Simulation summary

DFT-r2SCAN gives an extra Pt atom in amorphous Si2N2O (charge +1, mean over cells' lowest sites) (remark: this method missed its lab check; a learned potential made the glass; the guest binds to a flaw of the glass in some cells) a d_min(Pt–X), X = any neighbouring atom of 2.01 Å.
DFT-PBEsol gives the band of the antisymmetric Si-C stretch of CH3 bonded to Si (mixed with the rock of CH3 bonded to Si; skeletal bend at Si bonded to two C and two N; the higher in wavenumber of 2 such; one mode per cell) at the reacting site after the step N-H* + SiMe2(NMe2)2 → N-SiMe2(NMe2)* + HNMe2 on β-Si3N4(0001) with 6.0 NH2/nm² and 6.0 NH/nm² (1.5 nm² supercell) (remark: not checked against measurements; the product may have lower forms; rough, from few k-points) a per-cell infrared absorption intensity summed over x and y in the surface plane of 160 km/mol.
HSE06+D3(BJ)//r²SCAN+rVV10 gives a 6-atom zinc cluster supported on monolayer HfS2 in the 1T phase (lowest-energy isomer identified, without surface reaction) (remark: the same calculation in r2SCAN+rVV10 missed its lab check; a larger cell may hold a lower, longer shape; the program warned about an electronic state) a cluster binding energy per atom vs. separated adatoms on the surface (positive = bound) of 0.37 eV, an average energy per atom needed to remove all atoms of the cluster from the surface to vacuum as free atoms of 0.74 eV and a fragmentation energy into adsorbed clusters of 4 and 2 atoms of 1.03 eV.
r²SCAN+rVV10 predicts that the reaction La-O-H* + SiCl4 → La-O-SiCl3* + HCl (next cycle's ligand exchange; following O-H* + LaCp3 → O-La(C5H5)2* + CpH and then O-La(C5H5)2* + H2O → O-La(C5H5)(OH)* + CpH and then O-La(C5H5)(OH)* + H2O → O-La(OH)2* + CpH; the grafted La is bonded to two O and two OH of the surface) on hydroxylated α-cristobalite SiO2(101) (single silanols, 4.9 OH/nm²) (1.63 nm² surface cell) (remark: the starting surface has a lower form) has an equilibrium length of the product's newly created Si-O bond of 1.57 Å.
DFT-r2SCAN gives an O atom (bonded to 4 Zn; 3.03 Å from the defect) at an O vacancy (charge 0; the missing O was bonded to 4 Zn; nearest metals Zn at 1.6 Å, Zn at 1.7 Å, Zn at 1.8 Å, Zn at 1.8 Å and Ga at 3.5 Å) in amorphous oxide with a metal composition of In:Ga:Zn = 1:1:4 (remark: not checked against measurements; a learned potential made the glass; with the core hole its sign may differ) an initial-state O 1s core-level binding energy shift relative to the O average in the defect-free film of -0.46 eV and an O 1s binding energy shift in the initial-state approximation, relative to the same atom without the defect of 0.05 eV.
PBEsol ΔSCF on r²SCAN+rVV10 geometries gives an F atom (bonded to 2 Hf of the surface; F-surface Hf 2.04 to 2.53 Å) of the adsorbed product of the step WF5* → WF4* + F* (earlier: WF6 dissociates at its bond to F) on bare m-HfO2(-111) surface (adsorbed at a surface density of 0.76 × 10¹⁴ per cm²) (remark: its lab check passed, but had no case like this; the product may have lower forms) a F 1s binding energy (referenced to the vacuum level of the adsorbate-free surface, calibrated to one measured line) of 689.31 eV.
harmonic transition-state theory on optB88-vdW//rev-vdW-DF2 predicts that the reaction Al(N(CH3)2)* + H* → Al* + HN(CH3)2* on Al-terminated D023-ZrAl3(110) (remark: the same calculation in rev-vdW-DF2 missed its lab check on barriers; the saddle is only one stage's, and another may be higher; DFT didn't follow the whole path) has a log₁₀(k1/s⁻¹), forward step, per site with θ = 1 for each adsorbed reactant, T = 200 °C of -3.4, a log₁₀(k1/s⁻¹), forward step, per site with θ = 1 for each adsorbed reactant, T = 300 °C of -0.2, a log₁₀(k1/s⁻¹), forward step, per site with θ = 1 for each adsorbed reactant, T = 400 °C of 2.0 and a log10 kb (s⁻¹ per site, unit coverages) at 300 °C of 1.3.
DFT-HSE06 gives Ge(La)-Ge(La) in hexagonal lanthanum oxide (charge +1, spin 1/2, about C1 symmetry, nucleus: La with 7 O at 2.34 to 2.76 Å, 3.44 Å from the atom with the most spin, mean of 2 alike) (remark: this charge is never the stable one) a spin-up minus spin-down electron count in the atom's Voronoi cell of 0.002 electrons and a f-projected spin magnetization within the atom's PAW sphere of 0.001 electrons.